DFT results

According to r²SCAN, monoclinic Mg₃Y₄Co₂ (#10) (-1.5% uniaxial strain along [100]) has a density of states N(E) averaged over approximately EF ± 0.2 eV of 0.798 states/eV per atom, an energy relative to the unstrained structure of 0.586 meV/atom and a uniaxial stress (+ tensile, − compressive) of -0.522 GPa.

At the GGA-PBEsol level, cubic Cu₃AsSe₄ (#215) (-3% uniaxial strain along [001]) shows a density of states N(E) averaged over approximately EF ± 0.2 eV of 0.415 states/eV per atom, an energy relative to the unstrained structure of 2.265 meV/atom and a uniaxial stress (+ tensile, − compressive) of -1.111 GPa.

At the r²SCAN level, orthorhombic Ag₂Al (#59) (-1.5% biaxial strain in the (001) plane) shows a density of states N(E) averaged over approximately EF ± 0.2 eV of 0.293 states/eV per atom, an energy relative to the unstrained structure of 3.587 meV/atom and an average in-plane normal stress (+ tensile, − compressive) of -2.526 GPa.

According to GGA-PBEsol, hexagonal WP (#194) has a density of states N(E) averaged over approximately EF ± 0.2 eV of 0.740 states/eV per atom.

According to GGA-PBEsol, orthorhombic TaIr₂ (#65) has a density of states N(E) averaged over approximately EF ± 0.2 eV of 0.487 states/eV per atom.

According to r²SCAN, rhombohedral CaCoNi₂Ga₄ (#166) has a density of states N(E) averaged over approximately EF ± 0.2 eV of 0.499 states/eV per atom.

At the r²SCAN level, rhombohedral In₂RuAlO₆ (#148) (on the lattice of Bi2RuAlO6) shows a density of states N(E) averaged over approximately EF ± 0.2 eV of 0.200 states/eV per atom, a spin polarization near the Fermi level of -99.23 % and a maximum site-projected spin moment of 0.835 μB.

At the WC level, monoclinic Au₆In₂Ag (#12) shows a density of states N(E) averaged over approximately EF ± 0.2 eV of 0.241 states/eV per atom.

At the HSE06 level, trigonal BaZrPd₂Sb₂ (#164) shows a density of states N(E) averaged over approximately EF ± 0.2 eV of 0.286 states/eV per atom.

According to rev-vdW-DF2, trigonal NbW₂S₄Se₂ (#164) has a density of states N(E) averaged over approximately EF ± 0.2 eV of 0.443 states/eV per atom.

According to optPBE-vdW, trigonal Ta₂N (#162) (+1.2% uniaxial strain along [1-100]) has a density of states N(E) averaged over approximately EF ± 0.2 eV of 0.363 states/eV per atom, an energy relative to the unstrained structure of 1.907 meV/atom and a uniaxial stress (+ tensile, − compressive) of 3.993 GPa.

At the HSE06 level, rhombohedral Pt₃Pd₄ (#146) shows a density of states N(E) averaged over approximately EF ± 0.2 eV of 1.236 states/eV per atom.

According to r²SCAN, MoW3 (Cmcm) (on the lattice of MoCr3) has a density of states N(E) averaged over approximately EF ± 0.2 eV of 0.451 states/eV per atom.

According to GGA-PBEsol, rutile MoO2 (P42/mnm) has a density of states N(E) averaged over approximately EF ± 0.2 eV of 0.548 states/eV per atom, a spin polarization near the Fermi level of 36.63 % and a maximum site-projected spin moment of 1.194 μB.

At the r²SCAN level, orthorhombic AgNSiO (#63) shows a density of states N(E) averaged over approximately EF ± 0.2 eV of 0.320 states/eV per atom.

According to revTPSS, tetragonal PdPtSi₂ (#99) (+1% uniaxial strain along [100], other dimensions held) has a density of states N(E) averaged over approximately EF ± 0.2 eV of 0.210 states/eV per atom and a mean Fermi velocity ⟨vF⟩ of 6.898 10⁵ m/s.